Simulation summary

I substituting for Cl in a sheet of ScOCl (1 in 8) was studied in rSCAN (remark: doubtful), where its CBM depth below vacuum equals 3.87 eV.